Calculated properties

At the r²SCAN+rVV10 level, wurtzite Al0.67Sc0.33N with Ti on 8.33% of the cation sites and C on 8.33% of the anion sites (stress-free, one quasi-random Al28Sc16Ti4C4N44 cell, single domain) (remark: not checked against measurements) shows a stiffness matrix element C11 of 303 GPa, a stiffness matrix element C12 of 158 GPa, a stiffness matrix element C13 of 136 GPa, a stiffness matrix element C33 of 185 GPa and a stiffness matrix element C44 of 108 GPa. At the r²SCAN + defect scattering theory level, trigonal Cu-Al compound Cu2Al3 in P-3m1 (remark: not checked against measurements) shows a dilute-limit residual resistivity increase per at.% of excess Cu, off-stoichiometry accommodated by Cu antisites on the Al 1a sublattice of 4.61 micro-ohm cm and a ρ_0 per at.% excess Al (dilute limit, Cu vacancies) of 6.63 micro-ohm cm. According to HSE06 on r²SCAN+rVV10 geometries, an (010)-oriented 180° domain boundary in polar orthorhombic Hf0.5Zr0.5O2, space group Pca2_1 (with the tetragonal pattern reversed and the polar layers in register, which is locally Pbca, cations ordered in planes that alternate along b) (remark: not checked against measurements) has a calculated band-gap energy (of a single domain, on the supercell's k-mesh) of 5.69 eV, a calculated band-gap energy (with the walls, on the supercell's k-mesh) of 5.65 eV, a valence-band edge shift with respect to the single domain of -0.01 eV and an E_c − E_c(single domain) of -0.05 eV. At the r²SCAN+rVV10 level, an O dangling bond (back-bonded to two Hf atoms) with added H near the amorphous HfO2/monolayer WSe2 interface (1.1 angstroms inside the HfO2 (amorphous) from interface 1) (remark: one site in one model; a lower structure may be missing; not checked against measurements) shows a binding energy (positive if bound) relative to interstitial H 5.3 Å into the amorphous HfO2 (Fermi level at the VBM of monolayer WSe2) of 0.94 eV, a binding energy (positive if bound) relative to interstitial H 5.3 Å into the amorphous HfO2 (Fermi level at mid-gap of monolayer WSe2) of 0.94 eV and a binding energy (positive if bound) relative to interstitial H 5.3 Å into the amorphous HfO2 (Fermi level at the CBM of monolayer WSe2) of 0.65 eV. According to LAK + Boltzmann transport with a constant mean free path, nickeline (NiAs) in P6_3/mmc (crystal structure from r2SCAN) (remark: the same calculation in r2SCAN missed its lab check; the lattice has imaginary phonons at 295 K in one or more functionals; the mean Hall coefficient's sign depends on the scattering that is assumed) has a normal Hall coefficient at 295 K (low field along a, negative for n-type conduction) of 0.358 ×10⁻¹⁰ m³/C, a normal Hall coefficient at 295 K in a weak magnetic field parallel to c (negative for n-type conduction) of -1.29 ×10⁻¹⁰ m³/C and an orientationally averaged weak-field ordinary Hall coefficient at 295 K of -0.190 ×10⁻¹⁰ m³/C. At the PBEsol level, interstitial O in BN in F-43m (charge +1, 1 unpaired electron) (remark: from a small supercell, whose images affect the defect strongly) shows a nearest-neighbor O–N distance of 1.29 Å, a k_stretch(O–N) for the nearest N of 51.6 eV/Å², a distance between O and its 2 nearest B neighbours of 1.48 Å and a force constant k of the O–B stretch (2 nearest B atoms) of 11.0 eV/Å². At the r²SCAN-D4//ωB97X-D3(BJ) level, the gas-phase dissociative electron attachment e⁻ + Al(NEtMe)3 → Al(NEtMe)2⁻ + NEtMe (remark: not checked against measurements) shows a thermochemical threshold E_th(0 K) of 2.52 eV. At the PW6B95-D3(BJ)//ωB97X-D3(BJ) level, MoO2Br2 + SiH3 → MoO2Br + SiH3Br (abstraction, gas phase) (remark: the same calculation in ωB97M-V missed its lab check on transition metals' reaction enthalpies) shows an enthalpy change from reactants to products at 298 K of -36.3 kJ mol⁻¹. According to LAK, hexagonal Sc-Pd-Sn compound ScPdSn in P-62c (crystal structure from r2SCAN) has a Fermi velocity averaged over the Fermi surface of 3.36 ×10⁵ m/s. According to r²SCAN+rVV10, an F atom (bonded to 2 Al of the surface) of reacted XeF2 (split into Xe (with no bond to the surface) and 2 × F (on Al)) on amorphous Al2O3 with 7.2 F per nm² (coverage 0.90 per nm²) (remark: one small patch, and a learned potential made the glass; the surface is metastable, as it has a lower form; other products may be lower) has a shortest F(adsorbate)–Al(surface) bond length of 1.76 Å, a max. F-Al bond length (adsorbate-substrate) of 1.78 Å and a vertical distance above the highest heavy atom of the adsorbate-free surface of -2.3 Å. According to ωB97M-V//ωB97X-D3(BJ), the gas-phase dissociative ionization e⁻ + GaEtCl2 → GaEtCl⁺ + Cl + 2 e⁻ (remark: not checked against measurements) has a thermochemical threshold E_th(0 K) of 11.21 eV. According to rev-vdW-DF2, an ordered monolayer of the phosphonic acid C12H27O3P (R-PO(OH)2 → RPO3H* + ½ H2, R = dodecyl) on clean Co(0001) (molecular coverage 4.76 nm⁻², 1 per periodic cell) (remark: not checked against measurements) has a grafting energy per molecule from the vapour onto the ungrafted surface (favourable when negative) of -2.53 eV, a monolayer formation energy per unit area from the uncoated surface and the gas (negative if favourable) of -12.0 eV/nm² and a work function of the surface without the monolayer of 5.23 eV. According to transition-state theory on rev-vdW-DF2//r²SCAN+rVV10, trimethylaluminium adsorbed on a full inhibitor layer of acetic acid (bound by AcOH → C2H3O2* + ½ H2; 7.6 per nm²) on clean Ru(0001) (supercell area of 1.57 nm²) (remark: not checked against measurements; the inhibitors move aside, over an unknown barrier; with estimated vibrations) has a k_B T² d ln k_des/dT for molecular desorption at 250 °C of 0.65 eV, a common logarithm of k_des in s⁻¹ for the molecularly adsorbed species leaving intact at 150 °C of 10.8 and a common logarithm of k_des in s⁻¹ for the molecularly adsorbed species leaving intact at 250 °C of 12.3. At the RPBE level, aluminum substituted for ruthenium at the coincidence-site-lattice (CSL) interface of RuAl(110) and Ti(0001) (1.26 nm² per antisite atom, 10:18 coincidence of surface unit cells, 5.3° in-plane rotation, strain in Ti of -2.2% and -4.2%) (remark: not checked against measurements; an idealized interface, with no sites tried inside the Ti; a lower structure may exist; a lower, rearranged form isn't counted) shows a minimum segregation energy over all sites, relative to a substitutional site in bulk RuAl (negative if bound) of 0.08 eV. At the ωB97M-V/SMD//B3LYP-D4 level, the first transition state in the aqueous cleavage of the Si-As bond of SiH2(OH)-AsH2 (a cluster model of arsenic-doped silicon) by HF2⁻ (3 further explicit waters, etchant at 1 mol/L, associative path; at this point: Si-F forms) shows a Si–As(leaving group) Wiberg bond index of 0.93, an IAO partial charge of the central Si of 0.99 e, an IAO partial charge of the leaving arsenic atom of -0.13 e and a Wiberg index of the developing Si···F bond of 0.20. According to ωB97M(2) with measured sublimation enthalpies, the reaction Rh(MeCp)(chd)(g) + 6 N2H4(g) → Rh(s) + 12 HCN(g) + 27/2 H2(g) (chd: 1,3-cyclohexadiene) (remark: the same calculation in ωB97M-V missed its lab check) has an enthalpy change of the reaction at 298 K of 9.11 eV.